DFT results

reduced-density amorphous InGaZnO4 (ρ = 5.24 g cm⁻³), O atom (bonded to 1 In and 2 Ga; 3.10 Å from the defect) at an O vacancy (charge 0; the missing O was bonded to 2 Ga and 1 Zn; nearest metals Ga at 1.5 Å, Ga at 1.6 Å, Zn at 1.9 Å, Zn at 3.1 Å and Ga at 3.7 Å) by r²SCAN (remark: such values missed their lab check; a learned potential made the glass) => ¹⁷O QCC (C_Q) 5.92 MHz, asymmetry parameter η of the electric field gradient tensor 0.40